First-principles data

The (11-20) surface plane of ordered Hf0.5Ti0.5Si (R-3m, no. 166) (7.6 Å thick film) was studied in DFT-PBE, where its work function equals 4.30 eV.
A Cl_Se center in pseudocubic cadmium indium selenide (on 1 of 16 sublattice sites) was studied in DFT-r2SCAN, where its unit-cell edge length a equals 5.890 Å, its c equals 6.012 Å, its average bond length at the dopant site (3 nearest neighbors) equals 2.719 Å and its relative change in mean atomic volume equals 1.591 %.
The (001) surface plane of CrB-type calcium monosilicide (Cmcm, no. 63) (9.7 Å thick film) was studied in PBE+rVV10L, where its work function equals 3.49 eV.
ordered GaP0.8As0.2 (Cm, no. 8) was studied in DFT-PBEsol, where its bulk modulus B equals 82 GPa.
Within WC, the (110) surface plane of L10 NiCu (3.5 Å thick film) is found to have a net magnetic moment μ of 0.28 μB per atom.
Within DFT-PBEsol, the (100) surface plane of rutile vanadium(IV) oxide (P42/mnm, no. 136) (11.3 Å thick film) is found to have an electronic density of states near the Fermi level (within about 0.2 eV) of 0.466 states/eV per atom, a spin polarization near EF of 84.80 % and a highest spin magnetic moment among all atomic sites of 1.243 μB.
Within MACE-MPA-0 (machine-learned potential), TiSnSe4O12 (P-1, no. 2) is found to have a formation energy per atom of -1.45 eV atom⁻¹.
Within MACE-MPA-0 (machine-learned potential), a Ga_C center in MoCSi (I4mm, no. 107) (on 1 of 9 sublattice sites) is found to have an energy of substitution of -0.84 eV.
Within DFT-PBEsol, BSbO4 (I41/amd, no. 141) is found to have a theoretical lowest direct bandgap of 1.583 eV.
TlInHfZrO6 (Cm) was studied in DFT-PBEsol, where its average distance from Zr to its 4 nearest neighbors equals 1.974 Å and its average distance from Hf to its 4 nearest neighbors equals 1.952 Å.
Within PET-OMat-S (machine-learned potential), W2MoN3 (P3m1) is found to have a G_VRH of 73.48 GPa, an isotropic Young's modulus in the Voigt–Reuss–Hill (VRH) scheme of 203.0 GPa, an elastic tensor component C11 of 357.0 GPa, an elastic tensor component C12 of 225.4 GPa, an elastic tensor component C13 of 202.2 GPa and an elastic tensor component C33 of 660.1 GPa.
Within DFT-PBEsol, a neutral V_P center in GaAlNP (P3m1, no. 156) (supercell of 36 atoms) is found to have a mean outward relaxation of the nearest neighbours around the defect of -0.135 Å and a maximum host-atom displacement Δr_max of 0.305 Å.
ordered Hg0.25Zn0.75Se (Cm, no. 8) was studied in DFT-r2SCAN, where its unit-cell edge length a equals 15.20 Å, its lattice constant b equals 4.076 Å, its c equals 7.093 Å, its theoretical density equals 6.074 g/cm3, its mean nearest-neighbour distance equals 2.480 Å and its conventional-cell β equals 117.5 deg.
Within DFT-PBE, Ti2CuAl (Cmmm, no. 65) (remark: doubtful: it includes the strain energy of another functional's geometry) is found to have a formation energy per atom of -0.22 eV atom⁻¹.
A neutral V_Al center (site 3 of 4) in InAl2N3 (P3m1, no. 156) (supercell of 48 atoms) was studied in DFT-r2SCAN (remark: doubtful: the moment doesn't fit the electron count, so bands are partly filled on this k-mesh), where its theoretical largest Eg near the Fermi energy equals 0.939 eV and its theoretical energy gap between occupied and unoccupied states equals 0.000 eV.
Within DFT-PBE, the (010) surface plane of Sc4AlInN6 (Pmmn, no. 59) (4.7 Å thick film) is found to have a work function of 3.16 eV.